* ordered In₀.₇₅Ga₀.₂₅Sb (101) [I4̄2m, tetragonal], top layer Sb, then In, from the bulk band edges: r2SCAN+rVV10 VBM depth below vacuum 4.58 eV